Calculated properties

r²SCAN+rVV10 run on La2FeTe4 in No. 4 finished: V/N = 32.5 Å³ per atom
r2SCAN run on Ti2Ga2N in No. 12 finished: V/N = 13.3 Å³ per atom
r²SCAN+rVV10 run on CuHfSnO5 in No. 4 finished: V/N = 11.7 Å³ per atom
r2SCAN run on Al2MoO6 in Pbcn finished: V/N = 9.7 Å³ per atom
PBEsol run on Ni4Pd13Sn3 in No. 123 finished: V/N = 14.4 Å³ per atom
HSE06 run on CeReCl7 in P42/mmc finished: V/N = 35.4 Å³ per atom
r²SCAN+U run on Mg3Mn2O5 in No. 139 finished: V/N = 10.0 Å³ per atom
r²SCAN+U run on Mg4Ni2TcO8 in No. 59 finished: V/N = 10.1 Å³ per atom
r2SCAN run on ReCoCu2AuGe in No. 156 finished: V/N = 13.7 Å³ per atom
r²SCAN+rVV10 run on Au2SbO3 in No. 162 finished: V/N = 15.0 Å³ per atom
r2SCAN run on Al3C2N in P63mc finished: V/N = 10.7 Å³ per atom
r²SCAN+rVV10 run on Sc3Si4Bi3 in No. 10 finished: V/N = 22.9 Å³ per atom
r2SCAN run on BaGe2O4 in No. 14 finished: V/N = 16.9 Å³ per atom
rev-vdW-DF2 run on Sn3P2 in R-3m finished: V/N = 24.0 Å³ per atom
r2SCAN run on ordered SrFeAs1.5P0.5 in No. 6 finished: V/N = 21.8 Å³ per atom
r2SCAN run on GaRuO3 in No. 13 finished: V/N = 10.1 Å³ per atom